| compound | symmetry | system | theory | density of states N(E) averaged over approximately E$_{F}$ ± 0.4 eV [states/eV per atom] |
|---|---|---|---|---|
| Cu9Al4 | P-43m | neutral Cu vacancy (site 4 of 6), 52-atom cell | GGA-PBEsol | 0.212 |